First-principles data

PuGe<sub>2</sub> in C2/c, monoclinic, under uniaxial strain of +2.25% in the [001] direction
functional: HSE06 hybrid DFT
density of states N(E) averaged over approximately E<sub>F</sub> ± 0.4 eV: 0.350 states/eV per atom
largest local magnetic moment (spin contribution): 4.921 μ_B

Ge<sub>10</sub>Sn<sub>3</sub>SiC<sub>2</sub> in Cm, monoclinic, under uniaxial strain of +1.2% in the [010] direction
functional: DFT (PBEsol)
density of states N(E) averaged over approximately E<sub>F</sub> ± 0.4 eV: 0.191 states/eV per atom
strain energy E<sub>s</sub>: 0.836 meV per atom
uniaxial stress (+ tensile, − compressive): 1.088 GPa

C<sub>10</sub>H<sub>6</sub>Br<sub>2</sub>AgAt<sub>4</sub>N<sub>2</sub> in P-1, triclinic, P = 1 GPa
functional: MS1
remark: doubtful: the average over energy may be far from the value at the Fermi level itself, and can even change the other way
density of states N(E) averaged over approximately E<sub>F</sub> ± 0.4 eV: 0.128 states/eV per atom

Al<sub>3</sub>B<sub>3</sub>N<sub>4</sub>P<sub>2</sub> in P3m1, trigonal
functional: r2SCAN meta-GGA
density of states N(E) averaged over approximately E<sub>F</sub> ± 0.4 eV: 0.090 states/eV per atom

Si<sub>5</sub>Ge<sub>6</sub>C in Pm, monoclinic
functional: rev-vdW-DF2
density of states N(E) averaged over approximately E<sub>F</sub> ± 0.4 eV: 0.075 states/eV per atom

Ba<sub>3</sub>Cu<sub>4</sub>Sb<sub>4</sub> in C2/m, monoclinic, P = 4 GPa
functional: BEEF-vdW
density of states N(E) averaged over approximately E<sub>F</sub> ± 0.4 eV: 0.240 states/eV per atom

FePdSb in P4/nmm, spins 90° spiral
functional: DFT (PBEsol)
density of states N(E) averaged over approximately E<sub>F</sub> ± 0.4 eV: 0.855 states/eV per atom
largest local magnetic moment (spin contribution): 2.333 μ_B
energy referenced to the calculation started from parallel spins: 57.13 meV per Fe atom

Sr<sub>4</sub>MgZn<sub>3</sub> in P4/mmm, tetragonal
functional: HSE06 hybrid DFT
density of states N(E) averaged over approximately E<sub>F</sub> ± 0.4 eV: 0.619 states/eV per atom

NbOF<sub>2</sub> in P4/mmm, tetragonal
functional: r2SCAN meta-GGA
density of states N(E) averaged over approximately E<sub>F</sub> ± 0.4 eV: 0.496 states/eV per atom

Cd<sub>4</sub>Sn<sub>2</sub>STe<sub>5</sub> in P3m1, trigonal
functional: TASK
density of states N(E) averaged over approximately E<sub>F</sub> ± 0.4 eV: 0.108 states/eV per atom

Sc<sub>3</sub>As<sub>2</sub>Se in P6<sub>3</sub>/mmc, hexagonal
functional: HSE06 hybrid DFT
density of states N(E) averaged over approximately E<sub>F</sub> ± 0.4 eV: 0.246 states/eV per atom

HfZr<sub>2</sub>Pd<sub>4</sub>As<sub>4</sub> in Pm, monoclinic
functional: mBEEF
remark: doubtful: the average over energy may be far from the value at the Fermi level itself, and can even change the other way
density of states N(E) averaged over approximately E<sub>F</sub> ± 0.4 eV: 0.206 states/eV per atom